Calculated properties

Crystal, Symmetry, Case, Functional, Result, experiment
Lu3TaO7, C2221, "La substituting for Lu (7-fold site), 1 in 12", HSE06 hybrid DFT, lattice constant a 7.493 Å; lattice constant b 10.41 Å; lattice constant c 7.355 Å; mean distance from the doped site to its 7 nearest neighbours 2.441 Å; change in volume per atom 1.524 %, -
pyrite-type SnO2, -, -, r2SCAN meta-GGA, lattice constant a 5.109 Å; density 7.506 g/cm³; mean distance to the nearest neighbour 2.087 Å; mean distance from O to its 3 nearest neighbours 2.087 Å, SnO2 (P42/mnm): density = 7 g/cm³ (288 to 298 K)
V4InC2Sb, P-6m2, -, r2SCAN meta-GGA, lattice constant a 3.120 Å; lattice constant c 12.79 Å, -
Al, -, "(001) film, about 12 Å thick", GGA-PBEsol, lattice constant a 2.841 Å; mean distance to the nearest neighbour 2.830 Å; height between the outermost atoms 9.988 Å, -
trigonal Sn2ZrSc3N2, "P3m1, no. 156", "titanium atom occupying a zirconium lattice site (Ti_Zr), 1 out of 4", r2SCAN meta-GGA, lattice constant a 3.287 Å; lattice constant c 14.40 Å; mean distance from the doped site to its 3 nearest neighbours 2.180 Å; change in volume per atom -1.005 %, -
orthorhombic Ru3TiP2, "Pmc2_1, no. 26", -, r2SCAN meta-GGA, lattice constant a 3.750 Å; lattice constant b 6.813 Å; lattice constant c 6.289 Å; density 8.537 g/cm³; mean distance to the nearest neighbour 2.339 Å; shortest distance between two atoms 2.231 Å, -
wurtzite GaN, -, "rhenium atom occupying a gallium lattice site (Re_Ga), x_Re = 4.17%", r2SCAN meta-GGA, lattice constant a 3.196 Å; lattice constant c 5.186 Å; mean distance from the doped site to its 4 nearest neighbours 2.027 Å; change in volume per atom 0.883 %, -
monoclinic Nb5AsTe2, "Cm, no. 8", closely spaced dopants, r2SCAN meta-GGA, lattice constant a 9.789 Å; lattice constant b 10.77 Å; lattice constant c 7.745 Å; shortest distance between the two As atoms 2.462 Å, -
monoclinic Sn3Ge4Si5, "Pm, no. 6", "lead atom occupying a silicon lattice site (Pb_Si) (site 3 of 5), 1 out of 10", r2SCAN meta-GGA, lattice constant a 7.189 Å; lattice constant b 4.146 Å; lattice constant c 10.15 Å; mean distance from the doped site to its 4 nearest neighbours 2.648 Å; change in volume per atom 3.182 %, -
trigonal VHf2Ba3O9, "P-3m1, no. 164", -, r2SCAN meta-GGA, lattice constant a 5.785 Å; lattice constant c 7.108 Å, -
SrLuCuSe3, Cmcm, "Te substituting for Se (5-fold site), 1 in 18", r2SCAN meta-GGA, lattice constant a 4.060 Å; lattice constant b 13.59 Å; lattice constant c 10.47 Å; mean distance from the doped site to its nearest neighbour 2.595 Å; change in volume per atom 1.227 %, -
orthorhombic TaLaO4, "Cmc2_1, no. 36", "copper atom occupying a tantalum lattice site (Cu_Ta), 1 out of 4", HSE06 hybrid DFT, lattice constant a 3.908 Å; lattice constant b 14.44 Å; lattice constant c 5.568 Å; mean distance from the doped site to its 6 nearest neighbours 1.895 Å; change in volume per atom -4.470 %, -
orthorhombic CoTiAs, "Pnma, no. 62", -, r2SCAN meta-GGA, lattice constant a 6.201 Å; lattice constant b 3.679 Å; lattice constant c 6.988 Å; density 7.571 g/cm³; mean distance to the nearest neighbour 2.412 Å; shortest distance between two atoms 2.325 Å, -
trigonal Al2Ga2As3Sb, "P3m1, no. 156", "silicon atom occupying an aluminum lattice site (Si_Al) (site 2 of 2), 1 out of 8", r2SCAN meta-GGA, lattice constant a 4.094 Å; lattice constant c 13.38 Å; mean distance from the doped site to its 4 nearest neighbours 2.447 Å; change in volume per atom -0.030 %, -
HfTi3Al2, P-3m1, -, r2SCAN meta-GGA, lattice constant a 4.599 Å; lattice constant c 5.658 Å, -
rhombohedral Al2AsSb, "R-3m, no. 166", "bismuth atom occupying an antimony lattice site (Bi_Sb), 1 out of 13", r2SCAN meta-GGA, lattice constant a 3.802 Å; lattice constant c 19.95 Å; mean distance from the doped site to its 6 nearest neighbours 2.969 Å; change in volume per atom 0.461 %, -
tetragonal ZnMg2O3, "P4/nmm, no. 129", -, HSE06 hybrid DFT, lattice constant a 2.990 Å; lattice constant c 12.70 Å; density 4.739 g/cm³; mean distance to the nearest neighbour 2.098 Å; shortest distance between two atoms 2.087 Å, -
Cu4ZnAl, C2/m, -, r2SCAN meta-GGA, lattice constant a 8.288 Å; lattice constant b 3.474 Å; lattice constant c 5.365 Å, -
tetragonal GaPt6Nb, "P4/mmm, no. 123", -, r2SCAN meta-GGA, lattice constant a 3.951 Å; lattice constant c 7.862 Å, -
tetragonal AgCrTi2, "P4/mmm, no. 123", -, r2SCAN meta-GGA, lattice constant a 3.056 Å; lattice constant c 6.611 Å, -
Zr3IrGa5, P31m, "Sn substituting for Ga (12-fold site), 1 in 15", r2SCAN meta-GGA, lattice constant a 6.730 Å; lattice constant c 4.047 Å; mean distance from the doped site to its 12 nearest neighbours 2.953 Å; change in volume per atom 1.535 %, -
tetragonal AlInScY, "P4mm, no. 99", "mercury atom occupying an indium lattice site (Hg_In), 1 out of 8", r2SCAN meta-GGA, lattice constant a 3.560 Å; lattice constant c 7.186 Å; mean distance from the doped site to its 14 nearest neighbours 3.311 Å; change in volume per atom -0.202 %, -
tetragonal AlCu4Y2Ge3, "P-4m2, no. 115", "zinc atom occupying an aluminum lattice site (Zn_Al), 1 out of 4", r2SCAN meta-GGA, lattice constant a 4.008 Å; lattice constant c 10.33 Å; mean distance from the doped site to its 4 nearest neighbours 2.466 Å; change in volume per atom -0.062 %, -
hexagonal GaCrMg14, "P-6m2, no. 187", -, r2SCAN meta-GGA, lattice constant a 6.286 Å; lattice constant c 10.03 Å, -